First-principles data

LDA run on Sn5Ge2Si3 in Imm2, neutral Ge vacancy (site 2 of 2), 30-atom cell finished: electronic density of states near the Fermi level (within about 0.4 eV) = 0.253 states/eV per atom
PBEsol run on Hf5TaC6, film with its surfaces parallel to the (010) planes, about 15 Å thick ({110} on the underlying cubic axes), with Ge for the outermost C finished: mean distance to the closest neighbouring atom = 2.257 Å, thickness d from the bottommost to the topmost atom = 14.98 Å, distance from a substituted site to the nearest host atom in the film = 2.564 Å
BLYP run on Rb6Na2Au4Bi3Sb in Cm, no. 8 (remark: doubtful: it includes the strain energy of another functional's geometry) finished: enthalpy of mixing ΔH_mix from the Pm end members Rb3NaAu2Sb2 and Rb3NaAu2Bi2 = 2.424 meV per atom
PBEsol run on VRuNiGa(100) slab in I-4m2, no. 119, 7.6 Å film finished: electronic density of states near the Fermi level (within about 0.2 eV) = 0.861 states/eV per atom
PBEsol run on CaPdMnGe2(100) slab in I-4m2, no. 119, 4.1 Å film finished: work function φ = 3.82 eV
r2SCAN run on BaSrPtGe in R3m, (11-20) surface, 8.8 Å film finished: electronic density of states near the Fermi level (within about 0.2 eV) = 0.879 states/eV per atom
r2SCAN run on In2Ga2P3As in P1, neutral Ga-on-In antisite (site 1 of 4), 32-atom cell, from the pure elements finished: E_form = -0.25 eV
HSE06 run on Pt5SnP in P4/mmm, no. 123, Ir atom occupying a Pt lattice site (IrPt) (11-fold site), 1 in 20 finished: substitution energy E_sub = 0.09 eV